Computed values

monoclinic Tl2Cu3PdF12 [C2] by DFT-HSE06 -> theoretical smallest direct gap 3.14 eV, bandgap calculated with spin–orbit coupling (SOC) 3.12 eV